{"formula": "reaction cyclo[CH(SiH2)CHCHCHCH]* → (Cp)* + SiH2* on Sc/Si-terminated ScSi(010) (axes c < a < b)", "xc": "rev-vdW-DF2", "Si-C distance in the transition state (breaking bond) [Å]": 2.52, "magnitude of the transition state's imaginary frequency (rigid slab) [cm-1]": 180, "net Bader charge on the adsorbate in the transition state [e]": -1.00, "zero-point correction to the forward barrier [eV]": -0.03}
{"formula": "SiF(CH3)3(a) → SiF(CH3)2(a) + CH3(a) on the iridium (111) surface", "xc": "rev-vdW-DF2", "Si-C distance in the transition state (breaking bond) [Å]": 2.81, "magnitude of the transition state's imaginary frequency (rigid slab) [cm-1]": 52, "net Bader charge on the adsorbate in the transition state [e]": 0.25, "zero-point correction to the forward barrier [eV]": -0.03}
{"formula": "breakdown of Si(CH3)2(CHCH2) already adsorbed on Al-terminated θ-CuAl2(001) into co-products Si(CH3)(CHCH2)* and CH3*", "xc": "rev-vdW-DF2", "Si-C distance in the transition state (breaking bond) [Å]": 2.65, "magnitude of the transition state's imaginary frequency (rigid slab) [cm-1]": 141, "net Bader charge on the adsorbate in the transition state [e]": -2.23, "zero-point correction to the forward barrier [eV]": -0.06}
{"formula": "reaction Si(CH3)2(N(CH3)2)* → Si(CH3)(N(CH3)2)* + CH3* on Mo(110)", "xc": "rev-vdW-DF2", "Si-C distance in the transition state (breaking bond) [Å]": 2.31, "magnitude of the transition state's imaginary frequency (rigid slab) [cm-1]": 246, "net Bader charge on the adsorbate in the transition state [e]": -0.47, "zero-point correction to the forward barrier [eV]": -0.05}
{"formula": "cleavage of adsorbed cyclo[CH(SiH3)CHCHCHCH] into adsorbed cyclopentadienyl and adsorbed SiH3 on the Si-terminated Mo3Si(110) surface", "xc": "rev-vdW-DF2", "Si-C distance in the transition state (breaking bond) [Å]": 2.47, "magnitude of the transition state's imaginary frequency (rigid slab) [cm-1]": 111, "net Bader charge on the adsorbate in the transition state [e]": -0.65, "zero-point correction to the forward barrier [eV]": -0.03}
{"formula": "cleavage of adsorbed cyclo[CH(SiCl2)CHCHCHCH] into adsorbed cyclopentadienyl and adsorbed SiCl2 on the Si-terminated CoSi2(111) surface", "xc": "rev-vdW-DF2", "Si-C distance in the transition state (breaking bond) [Å]": 2.48, "magnitude of the transition state's imaginary frequency (rigid slab) [cm-1]": 188, "net Bader charge on the adsorbate in the transition state [e]": -0.63, "zero-point correction to the forward barrier [eV]": -0.05}